r2SCAN run on tetragonal CoNiAl₂ (P4/mmm) finished: net magnetization = 0.3 Bohr magnetons per atom
PBEsol run on AlB2-type TaB₂ finished: length of lattice vector a = 3.087 angstrom, c = 3.290 angstrom, ρ_calc = 12.39 g/cm3, mean nearest-neighbour distance = 1.997 angstrom, mean separation ⟨d⟩ between tantalum and its 12 closest neighbors = 2.425 angstrom; vs observed: a = 3.088, c = 3.226 Å (hexagonal), density = 12.38 g/cm³